Simulation summary

When Pd3Ga (I4/mcm, #140) is calculated with r²SCAN, the elastic constant C11 is 257 GPa, the elastic constant C12 is 107 GPa, the elastic constant C13 is 140 GPa, the elastic constant C33 is 237 GPa, the elastic constant C44 is 48.2 GPa and the elastic constant C66 is 17.9 GPa.